Formula  System  Functional  Remark  Result
Pm-3m TiRe(100) on P4/mmm K2PdCl4(001)  -  r²SCAN+rVV10 with HSE06 band edges  this method failed a lab check: a barrier's change between two metals on one substrate  barrier height Φ<sub>Bn</sub> 0.34 eV; barrier height Φ<sub>Bp</sub> 2.71 eV
tetragonal TiAl(101) on top of orthorhombic GdScO<sub>3</sub>(110)  -  r²SCAN+rVV10 with HSE06 band edges  this method failed a lab check: a barrier's change between two metals on one substrate; 4f levels left out  barrier height Φ<sub>Bn</sub> 1.87 eV; barrier height Φ<sub>Bp</sub> 4.41 eV
film of Cr on BP(001)  -  r²SCAN with HSE06 band edges  this method failed a lab check: a barrier's change between two contacts on one III–V crystal; this method failed a lab check: a barrier's change between two nitrides or other such compounds on Si or Ge  barrier height Φ<sub>Bn</sub> 0.95 eV; barrier height Φ<sub>Bp</sub> 1.00 eV
CaSi on Si(111), with segregated Al  -  r²SCAN with HSE06 band edges  this method failed its lab check  barrier height Φ<sub>Bn</sub> 0.38 eV; barrier height Φ<sub>Bp</sub> 0.74 eV
cubic HfN(100) on top of cubic CdTe(110)  -  r²SCAN+rVV10 with HSE06 band edges  this method failed a lab check: a barrier's change between two metals on one substrate  barrier height Φ<sub>Bn</sub> 0.71 eV; barrier height Φ<sub>Bp</sub> 0.59 eV
NiSi(212)/Si(001), F interstitial at the interface  1.69×10¹⁴ cm⁻²  r2SCAN  another sort of site lies lower; a lone dopant may differ; an idealized interface; this method failed its lab check  n-type SBH 0.68 eV; φ<sub>B</sub>,p 0.10 eV
film of Ga on Ga<sub>2</sub>AsP(001)  -  r²SCAN with HSE06 band edges  this method failed a lab check: a barrier's change between two contacts on one III–V crystal; this method failed a lab check: a barrier's change between two nitrides or other such compounds on Si or Ge  barrier height Φ<sub>Bn</sub> 1.22 eV; barrier height Φ<sub>Bp</sub> 0.59 eV
tetragonal ZrS(001) on top of cubic GaSb(110)  -  r²SCAN+rVV10 with HSE06 band edges  this method failed a lab check: a barrier's change between two metals on one substrate  barrier height Φ<sub>Bn</sub> 0.50 eV; barrier height Φ<sub>Bp</sub> 0.12 eV
hexagonal Hf(10-10) on top of tetragonal Ga<sub>2</sub>Te<sub>5</sub>(100)  -  r²SCAN+rVV10 with HSE06 band edges  this method failed a lab check: a barrier's change between two metals on one substrate  barrier height Φ<sub>Bn</sub> 0.66 eV; barrier height Φ<sub>Bp</sub> 0.83 eV
cubic LaB<sub>6</sub>(111) on top of SiO<sub>2</sub>(101) [I-42d]  -  r²SCAN+rVV10 with HSE06 band edges  this method failed a lab check: a barrier's change between two metals on one substrate  barrier height Φ<sub>Bn</sub> 3.38 eV; barrier height Φ<sub>Bp</sub> 4.44 eV
Rh(111) on K-ended KMgF3(001) (cubic perovskite structure)  -  r²SCAN+rVV10 with HSE06 band edges  -  barrier height Φ<sub>Bn</sub> 5.53 eV
tetragonal PdHg(110) on top of tetragonal AlGaAs<sub>2</sub>(100) [zincblende (110)]  -  r²SCAN+rVV10 with HSE06 band edges  this method failed a lab check: a barrier's change between two metals on one substrate  barrier height Φ<sub>Bn</sub> 1.05 eV; barrier height Φ<sub>Bp</sub> 0.70 eV
film of PtSn<sub>4</sub> on CdZnTe<sub>2</sub>(001)  -  r²SCAN with HSE06 band edges  this method failed its lab check  barrier height Φ<sub>Bn</sub> 0.55 eV; barrier height Φ<sub>Bp</sub> 0.93 eV
hexagonal YSi<sub>2</sub>(11-20) on top of monoclinic BeP<sub>2</sub>(110)  -  r²SCAN+rVV10 with HSE06 band edges  this method failed a lab check: a barrier's change between two metals on one substrate  barrier height Φ<sub>Bn</sub> 0.77 eV; barrier height Φ<sub>Bp</sub> 0.78 eV
film of Hf<sub>2</sub>Si on ZnO(10-10)  -  r²SCAN with HSE06 band edges  this method failed its lab check  barrier height Φ<sub>Bn</sub> -0.13 eV; barrier height Φ<sub>Bp</sub> 2.63 eV
film of LaGe on Ge(100)  -  r²SCAN with HSE06 band edges  -  barrier height Φ<sub>Bn</sub> 0.41 eV; barrier height Φ<sub>Bp</sub> 0.24 eV
TiN(100)–single-layer SnSe interface  -  r²SCAN+rVV10 with HSE06 band edges  the sheet didn't stay whole; this method failed a lab check: a barrier's change between two contacts, against spectra  barrier height Φ<sub>Bn</sub> 0.039 eV; barrier height Φ<sub>Bp</sub> 1.506 eV
film of PtGe on 6H-SiC(0001)  -  r²SCAN with HSE06 band edges  this method failed its lab check  barrier height Φ<sub>Bn</sub> 1.26 eV; barrier height Φ<sub>Bp</sub> 1.65 eV
Ni(001)/BaWO<sub>4</sub>(001)  -  r²SCAN+rVV10 with HSE06 band edges  -  barrier height Φ<sub>Bn</sub> 2.02 eV
film of IrGe on GaAs(100)  -  r²SCAN with HSE06 band edges  this method failed a lab check: a barrier's change between two contacts on one III–V crystal; this method failed a lab check: a barrier's change between two nitrides or other such compounds on Si or Ge  barrier height Φ<sub>Bn</sub> 0.75 eV; barrier height Φ<sub>Bp</sub> 0.48 eV
cubic ZrN(100) on top of orthorhombic SrSi<sub>6</sub>N<sub>8</sub>(100)  -  r²SCAN+rVV10 with HSE06 band edges  this method failed a lab check: a barrier's change between two metals on one substrate  barrier height Φ<sub>Bn</sub> 1.22 eV; barrier height Φ<sub>Bp</sub> 3.22 eV
hexagonal AuSn(10-10) on top of tetragonal InPS<sub>4</sub>(100)  -  r²SCAN+rVV10 with HSE06 band edges  this method failed a lab check: a barrier's change between two metals on one substrate  barrier height Φ<sub>Bn</sub> 1.70 eV; barrier height Φ<sub>Bp</sub> 1.76 eV
Pd(001)/Ti-terminated PbTiO<sub>3</sub>(100)  -  r²SCAN+rVV10 with HSE06 band edges  -  barrier height Φ<sub>Bn</sub> 1.41 eV
RhSi on GaN(10-10)  -  r²SCAN with HSE06 band edges  this method failed its lab check  barrier height Φ<sub>Bn</sub> 1.02 eV; barrier height Φ<sub>Bp</sub> 2.13 eV
ZrPd3 on c-BN(001)  -  r²SCAN with HSE06 band edges  this method failed its lab check  barrier height Φ<sub>Bn</sub> 3.63 eV; barrier height Φ<sub>Bp</sub> 2.15 eV
3C-Ag(111) on top of rhombohedral KLaTe<sub>2</sub>(10-14)  -  r²SCAN+rVV10 with HSE06 band edges  this method failed a lab check: a barrier's change between two metals on one substrate  barrier height Φ<sub>Bn</sub> 0.44 eV; barrier height Φ<sub>Bp</sub> 1.52 eV
film of NiSi on Si(100), with segregated La  -  r²SCAN with HSE06 band edges  this method failed its lab check  barrier height Φ<sub>Bn</sub> 0.31 eV; barrier height Φ<sub>Bp</sub> 0.81 eV
film of TiSi<sub>2</sub> on Ga<sub>2</sub>AsSb(001)  -  r²SCAN with HSE06 band edges  this method failed a lab check: a barrier's change between two contacts on one III–V crystal; this method failed a lab check: a barrier's change between two nitrides or other such compounds on Si or Ge  barrier height Φ<sub>Bn</sub> 0.08 eV; barrier height Φ<sub>Bp</sub> 0.33 eV
film of ScGa<sub>3</sub> on AlGaN<sub>2</sub>(0001)  -  r²SCAN with HSE06 band edges  this method failed its lab check  barrier height Φ<sub>Bn</sub> 1.88 eV; barrier height Φ<sub>Bp</sub> 2.30 eV
cubic VH<sub>2</sub>(110) on top of tetragonal BaHfN<sub>2</sub>(001)  -  r²SCAN+rVV10 with HSE06 band edges  this method failed a lab check: a barrier's change between two metals on one substrate  barrier height Φ<sub>Bn</sub> 0.18 eV; barrier height Φ<sub>Bp</sub> 1.96 eV
film of VPd<sub>2</sub> on ZnTe(001)  -  r²SCAN with HSE06 band edges  this method failed its lab check  barrier height Φ<sub>Bn</sub> 1.14 eV; barrier height Φ<sub>Bp</sub> 0.82 eV
Mg2Au on CdZnTe2(001)  -  r²SCAN with HSE06 band edges  this method failed its lab check  barrier height Φ<sub>Bn</sub> 0.44 eV; barrier height Φ<sub>Bp</sub> 1.04 eV